Computed values

At the rigid-ion Morse (force field) level, the (010) surface of Mg5ZnO6 (Cmmm) (19.0 Å film) shows a surface energy per unit area of 1.10 J m⁻².
At the CHGNet 0.3.0 (machine-learned potential) level, the (101) face of tetragonal MnSn2 (manganese distannide) (#140) (4.1 Å film) shows a surface energy per unit area of 0.50 J m⁻².
At the PBE level, the (100) face of orthorhombic GaAlAs2 (#31) (8.1 Å film) shows a surface energy per unit area of 0.63 J m⁻².
At the PBEsol level, the (100) face of rutile chromium dioxide (4.4 Å film) shows a surface energy per unit area of 1.10 J m⁻².